{"formula": "180-degree domain wall lying in (110) in ferroelectric Pca21 HfO₂", "case": "with the tetragonal pattern kept and the polar layers in register", "xc": "DFT (PBEsol)", "remark": "not checked against measurements", "domain wall energy density [mJ/m²]": 363.9, "wall-migration barrier for the entire wall advancing one step, each O staying in its own cation tetrahedron [mJ/m²]": 78.3, "change in polarization across the wall, with oxygen staying in its cation tetrahedron [μC cm⁻²]": 108.7}
{"formula": "gas-phase dissociative ionization e⁻ + LaHEt2 → LaEt2⁺ + H + 2 e⁻", "xc": "B2GP-PLYP-D3(BJ)//ωB97X-D3(BJ)", "remark": "not checked against measurements", "thermochemical threshold E_th(0 K) [eV]": 7.54}
{"formula": "dipolar dissociation (DD) channel e⁻ + WO₂I → O⁻ + [WOI]⁺ + e⁻ (gas phase)", "xc": "PBE0-D3(BJ)//ωB97X-D3(BJ)", "remark": "not checked against measurements", "thermochemical threshold E_th(0 K) [eV]": 13.74}
{"formula": "gaseous IF6⁻", "case": "singlet, anion of: iodine hexafluoride", "xc": "ωB97X-D3(BJ)", "length of the shortest bond between central I and ligand F [Å]": 1.892, "longest I(center)–F(ligand) distance [Å]": 2.049, "minimum F-I-F angle [degrees]": 82, "maximum F–I–F valence angle [degrees]": 160}